According to GGA-PBE, Mn2ZnAl (P4/mmm) (+2.25% shear strain between [110] and [001]) has a magnetic moment of 1.26 Bohr magnetons per atom.
At the MS2 level, Cd2CoMgO4 (#160) (remark: not the ground state) shows a magnetic moment of 0.37 Bohr magnetons per atom.
At the GGA-PBE level, CdMnS2 (#8) (+2.4% [100] uniaxial strain) shows a magnetic moment of 0.00 Bohr magnetons per atom.
According to r²SCAN, cubic MnO4Ti2 has a magnetic moment of 0.43 Bohr magnetons per atom.
At the GGA-PBEsol level, CdIMnP (#8) (-2% equibiaxial strain in (001)) shows a magnetic moment of 0.00 Bohr magnetons per atom.
According to PBE+D3(BJ), VZrSSe3 (P3m1) has a magnetic moment of 0.17 Bohr magnetons per atom.
At the PBE+U level, Bi2FeAlO6 (P4/mmm) (remark: doubtful) shows a magnetic moment of 0.49 Bohr magnetons per atom.
At the GGA-PBE level, Ba3Mn4Pt4 (Cmcm) shows a magnetic moment of 0.00 Bohr magnetons per atom.
At the r²SCAN level, AlLa2NiO6 (#12) shows a magnetic moment of 0.10 Bohr magnetons per atom.
At the GGA-PBEsol level, Co2Fe3Ni2 (#8) (+1.5% equibiaxial strain in (010)) shows a magnetic moment of 1.79 Bohr magnetons per atom.
According to GGA-PBE, Fe2O6SrZr (#123) has a magnetic moment of 0.53 Bohr magnetons per atom.
According to GGA-PBEsol, AgCo (#187) ((10-10)-layered antiferromagnetic order) has a magnetic moment of 0.00 Bohr magnetons per atom.
At the PBE+U level, MnO7Ti3 (#11) shows a magnetic moment of 0.00 Bohr magnetons per atom.
At the rev-vdW-DF2 level, FeSe (#186) shows a magnetic moment of 0.61 Bohr magnetons per atom.
At the LDA level, Fe (#229) shows a magnetic moment of 1.98 Bohr magnetons per atom. When it is measured, the saturation moment per atom is 2.22 μB (from saturation magnetisation).
At the GGA-PBEsol level, NV (#139) shows a magnetic moment of 0.00 Bohr magnetons per atom.
According to optB88-vdW, Zr2CoRuNi2Si4 (C222) has a magnetic moment of 0.05 Bohr magnetons per atom.
At the LDA level, Al2O6TiY (#123) (under an applied pressure of 20 GPa) shows a magnetic moment of 0.10 Bohr magnetons per atom.
At the GGA-PBEsol level, CaCu5-type Co5La (+0.5% [1-100] uniaxial strain) shows a magnetic moment of 1.14 Bohr magnetons per atom. As measured, unstrained Co5La (CaCu5 type, P6/mmm) has a saturation moment per atom of 1.18 μB.
According to GGA-PBE, TiAgAl2 (Fm-3m) has a magnetic moment of 0.18 Bohr magnetons per atom.
At the r²SCAN level, Os2FeO6 (P21/c) shows a magnetic moment of 0.00 Bohr magnetons per atom.
At the PBE+U level, Eu3In4Si6 (#164) shows a magnetic moment of 1.62 Bohr magnetons per atom.
According to r²SCAN, CuRh (#187) has a magnetic moment of 0.32 Bohr magnetons per atom.
At the WC level, AlBMn6Sb (#174) (FM spin arrangement) shows a magnetic moment of 1.21 Bohr magnetons per atom.